Formula & System & Functional & Remark & Result \\
\hline
gaseous SnMe2(OH) & name: hydroxodimethyltin & G0W0@ωB97X-D3(BJ)//ωB97X-D3(BJ) & not checked against measurements & binding energy of occupied level 1 counted down from the HOMO, degenerate levels counted once 7.8 eV; binding energy of occupied level 2 counted down from the HOMO, degenerate levels counted once 10.0 eV; binding energy of occupied level 3 counted down from the HOMO, degenerate levels counted once 10.5 eV; binding energy of occupied level 4 counted down from the HOMO, degenerate levels counted once 11.0 eV; binding energy of occupied level 5 counted down from the HOMO, degenerate levels counted once 11.3 eV; binding energy of occupied level 6 counted down from the HOMO, degenerate levels counted once 11.6 eV \\
gaseous Ti(iPr)Cl3 & name: trichloro(isopropyl)titanium & G0W0@ωB97X-D3(BJ)//ωB97X-D3(BJ) & not checked against measurements & binding energy of occupied level 1 counted down from the HOMO, degenerate levels counted once 9.9 eV; binding energy of occupied level 2 counted down from the HOMO, degenerate levels counted once 11.5 eV; binding energy of occupied level 3 counted down from the HOMO, degenerate levels counted once 11.9 eV; binding energy of occupied level 4 counted down from the HOMO, degenerate levels counted once 12.5 eV; binding energy of occupied level 5 counted down from the HOMO, degenerate levels counted once 12.9 eV; binding energy of occupied level 6 counted down from the HOMO, degenerate levels counted once 13.0 eV \\
gaseous NHF2 & name: difluoroamine & G0W0@ωB97X-D3(BJ)//ωB97X-D3(BJ) & - & binding energy of occupied level 1 counted down from the HOMO, degenerate levels counted once 12.4 eV; binding energy of occupied level 2 counted down from the HOMO, degenerate levels counted once 15.6 eV; binding energy of occupied level 3 counted down from the HOMO, degenerate levels counted once 15.9 eV; binding energy of occupied level 4 counted down from the HOMO, degenerate levels counted once 16.3 eV; binding energy of occupied level 5 counted down from the HOMO, degenerate levels counted once 18.4 eV; binding energy of occupied level 6 counted down from the HOMO, degenerate levels counted once 19.8 eV \\
gaseous GaH2I & name: dihydridoiodogallium & G0W0@ωB97X-D3(BJ)//ωB97X-D3(BJ) & - & binding energy of occupied level 1 counted down from the HOMO, degenerate levels counted once 9.7 eV \\
gaseous HfI4 & name: hafnium tetraiodide & G0W0@ωB97X-D3(BJ)//ωB97X-D3(BJ) & not checked against measurements & binding energy of occupied level 1 counted down from the HOMO, degenerate levels counted once 9.8 eV; binding energy of occupied level 2 counted down from the HOMO, degenerate levels counted once 10.7 eV; binding energy of occupied level 3 counted down from the HOMO, degenerate levels counted once 11.0 eV; binding energy of occupied level 4 counted down from the HOMO, degenerate levels counted once 11.2 eV; binding energy of occupied level 5 counted down from the HOMO, degenerate levels counted once 12.5 eV; binding energy of occupied level 6 counted down from the HOMO, degenerate levels counted once 21.0 eV \\
gaseous ZrCl2(OMe) & name: dichloro(methoxo)zirconium & G0W0@ωB97X-D3(BJ)//ωB97X-D3(BJ) & not checked against measurements & binding energy of occupied level 1 counted down from the HOMO, degenerate levels counted once 7.4 eV; binding energy of occupied level 2 counted down from the HOMO, degenerate levels counted once 11.4 eV; binding energy of occupied level 3 counted down from the HOMO, degenerate levels counted once 11.7 eV; binding energy of occupied level 4 counted down from the HOMO, degenerate levels counted once 12.0 eV; binding energy of occupied level 5 counted down from the HOMO, degenerate levels counted once 12.0 eV; binding energy of occupied level 6 counted down from the HOMO, degenerate levels counted once 12.8 eV \\
gaseous Cr(acac)3 & name: tris(acetylacetonato)chromium & G0W0@ωB97X-D3(BJ)//ωB97X-D3(BJ) & not checked against measurements & binding energy of occupied level 1 counted down from the HOMO, degenerate levels counted once 8.1 eV; binding energy of occupied level 2 counted down from the HOMO, degenerate levels counted once 8.4 eV; binding energy of occupied level 3 counted down from the HOMO, degenerate levels counted once 9.1 eV; binding energy of occupied level 4 counted down from the HOMO, degenerate levels counted once 9.4 eV; binding energy of occupied level 5 counted down from the HOMO, degenerate levels counted once 9.5 eV; binding energy of occupied level 6 counted down from the HOMO, degenerate levels counted once 9.9 eV \\
gaseous HfCl3(acac) & name: (acetylacetonato)trichlorohafnium & G0W0@ωB97X-D3(BJ)//ωB97X-D3(BJ) & not checked against measurements & binding energy of occupied level 1 counted down from the HOMO, degenerate levels counted once 10.0 eV; binding energy of occupied level 2 counted down from the HOMO, degenerate levels counted once 10.9 eV; binding energy of occupied level 3 counted down from the HOMO, degenerate levels counted once 11.0 eV; binding energy of occupied level 4 counted down from the HOMO, degenerate levels counted once 11.5 eV; binding energy of occupied level 5 counted down from the HOMO, degenerate levels counted once 11.6 eV; binding energy of occupied level 6 counted down from the HOMO, degenerate levels counted once 12.0 eV \\
gaseous NbCl4(OiPr) & name: tetrachloro(isopropoxo)niobium & G0W0@ωB97X-D3(BJ)//ωB97X-D3(BJ) & not checked against measurements & binding energy of occupied level 1 counted down from the HOMO, degenerate levels counted once 10.8 eV; binding energy of occupied level 2 counted down from the HOMO, degenerate levels counted once 11.3 eV; binding energy of occupied level 3 counted down from the HOMO, degenerate levels counted once 11.6 eV; binding energy of occupied level 4 counted down from the HOMO, degenerate levels counted once 11.8 eV; binding energy of occupied level 5 counted down from the HOMO, degenerate levels counted once 12.5 eV; binding energy of occupied level 6 counted down from the HOMO, degenerate levels counted once 12.9 eV \\
gaseous CH3CHF & name: 1-fluoroethyl radical & G0W0@ωB97X-D3(BJ)//ωB97X-D3(BJ) & not checked against measurements & binding energy of occupied level 1 counted down from the HOMO, degenerate levels counted once 8.7 eV; binding energy of occupied level 2 counted down from the HOMO, degenerate levels counted once 13.4 eV; binding energy of occupied level 3 counted down from the HOMO, degenerate levels counted once 14.5 eV; binding energy of occupied level 4 counted down from the HOMO, degenerate levels counted once 14.6 eV; binding energy of occupied level 5 counted down from the HOMO, degenerate levels counted once 14.9 eV; binding energy of occupied level 6 counted down from the HOMO, degenerate levels counted once 15.9 eV \\
gaseous ZnEt2(SMe2) & name: (dimethyl sulfide)diethylzinc & G0W0@ωB97X-D3(BJ)//ωB97X-D3(BJ) & - & binding energy of occupied level 1 counted down from the HOMO, degenerate levels counted once 8.3 eV \\
gaseous SnMe3(NH2) & name: amidotrimethyltin & G0W0@ωB97X-D3(BJ)//ωB97X-D3(BJ) & - & binding energy of occupied level 1 counted down from the HOMO, degenerate levels counted once 9.1 eV \\